Computed values

Formula; Symmetry; System; experiment; Theory; Remark; Result
CdGeBr4; C2/m, #12; -; -; DFT (LDA); -; volume 27.3 Å³ per atom
SrCaIr4Ge4; Cmmm, #65; -; -; DFT (r2SCAN); -; "density 10.69 g/cm³; mean distance to the nearest neighbour 2.613 Å; lattice constant a 5.910 Å; lattice constant b 10.56 Å; lattice constant c 5.912 Å; mean distance from Sr to its 16 nearest neighbours 3.311 Å"
TaNb3Mo2C3; P3m1; -; -; DFT (r2SCAN); -; density of states within about 0.2 eV of the Fermi level 0.378 states/eV per atom
MgCuAl; Imma, #74; at 10 GPa; -; vdW-DF2; -; density of states within about 0.2 eV of the Fermi level 0.227 states/eV per atom
GeSi7; P-4m2, #115; -4.5% uniaxial strain along [001]; -; Tersoff (force field); -; volume 20.0 Å³ per atom
AuNiSn4; P4/mmm, #123; -; -; hybrid DFT (HSE06); -; calculated band gap 0.00 eV
ZnAl2Se3Te; P1; -; -; DFT (r2SCAN); doubtful; hole mass (harmonic mean over directions) 0.909 m_e
VW2N3; R32, #155; -; -; hybrid DFT (HSE06); -; energy of formation -0.53 eV per atom
Sc3Ti3Ru2Al4; I4/mmm, #139; +6.75% shear strain between [100] and [001]; -; PET-MAD-S 1.6 (machine-learned potential); without LO-TO splitting; top optical phonon 355 cm⁻¹
InGaAl2N4; I-4; +3% biaxial strain in the (001) plane; -; DFT (r2SCAN); -; calculated smallest direct gap 2.318 eV
RbN3; P4/mmm; -; RbN3 (I4/mcm): bulk modulus = 24 GPa; SevenNet-l3i5+D3(BJ) (machine-learned potential); -; bulk modulus 22 GPa
α-Ti; -; +4.5% shear strain between [11-20] and [1-100]; -; DFT-PBEsol; -; "density of states within about 0.2 eV of the Fermi level 1.183 states/eV per atom; mean Fermi velocity 2.653 10⁵ m/s; energy relative to the unstrained cell 5.894 meV/atom; shear stress 2.018 GPa"